Simulation summary

DFT-r2SCAN predicts that cubic perovskite RbMnF3 has a Hill-averaged shear modulus GH of 34.93 GPa, a VRH Young's modulus of 90.26 GPa, a max. atomic spin moment ms of 4.576 μ_B, an isotropic Poisson ratio (VRH) of 0.292, a longitudinal sound velocity vl (polycrystalline) of 5.232 km/s and a transverse elastic wave velocity in the polycrystal of 2.835 km/s. Experimentally, it has a shear modulus of 34.1 GPa, a Poisson's ratio of 0.284 (perovskite, 300 K, Hill average of measured single-crystal constants, ultrasonic pulse), a longitudinal speed of sound of 5.109 km/s (perovskite (cubic), 295 K, Hill average from single-crystal constants, ultrasonic pulse) and a transverse speed of sound of 2.811 km/s (perovskite, 300 K, Hill average of measured single-crystal constants, ultrasonic pulse).
PET-OMat-S (machine-learned potential) gives rocksalt InN [Fm-3m, cubic] (on the lattice of ScN) a Hill-averaged shear modulus GH of 119.2 GPa, a VRH Young's modulus of 309.9 GPa, an elastic stiffness c11 of 431.1 GPa, an elastic stiffness c12 of 172.2 GPa, an elastic stiffness c44 of 112.8 GPa and an isotropic Poisson ratio (VRH) of 0.300.
DFT-PBEsol gives ordered Sn0.75Si0.25 [P-4m2, tetragonal] a Hill-averaged shear modulus GH of 26.81 GPa, a VRH Young's modulus of 68.17 GPa, an elastic stiffness c11 of 87.88 GPa, an elastic stiffness c12 of 24.41 GPa, an elastic stiffness c13 of 36.52 GPa and an elastic stiffness c33 of 76.72 GPa.
rev-vdW-DF2 gives SnBrI [P3m1, trigonal] (on the lattice of PbBrI) a Hill-averaged shear modulus GH of 6.61 GPa, a VRH Young's modulus of 16.68 GPa, an elastic stiffness c11 of 27.40 GPa, an elastic stiffness c12 of 7.69 GPa and an elastic stiffness c13 of 6.97 GPa.